Calculated properties

HSE06 gives the nitrogen–strontium complex (N_O–Sr_Hf) in o-hafnium oxide (space group Pca21) (charge 0, spin 1/2, on the O site with 3 Hf at a mean 2.10 Å, about C1 symmetry, nucleus: Hf with 7 O at 1.99 to 2.66 Å and 1 N at 2.17 Å, 2.17 Å from the atom with the most spin) (remark: the electron may be partly the host's own) a spin-up minus spin-down electron count in the atom's Voronoi cell of -0.003 electrons and a d contribution to the site's PAW-sphere spin magnetisation of -0.004 electrons.